DFT results

dissociation of adsorbed CNH2 into adsorbed CNH and H on Mo/Si-terminated tetragonal MoSi2(110) by optB88-vdW//rev-vdW-DF2 (remark: not checked against measurements) => reaction energy (each species adsorbed separately) 0.54 eV
amorphous Ta2O5 surface with an OH density of 4.7 nm⁻², reaction O-H* + O-Ta(NtBu)(NEt2)2* → (O)2Ta(NtBu)(NEt2)* + HNEt2 (later ligand exchange; following O-H* + Ta(NtBu)(NEt2)3 → O-Ta(NtBu)(NEt2)2* + HNEt2; the grafted Ta is bonded to one O of the surface), 1.27 nm² cell by r2SCAN+rVV10 (remark: not checked against measurements; may be largely strain; one patch of a glass that a learned potential made; other bonds change too; the starting surface has a lower form) => reaction energy (to the separated products) 0.33 eV, reaction energy (to the adsorbed products, before desorption) -0.30 eV, desorption energy of the gaseous product 0.64 eV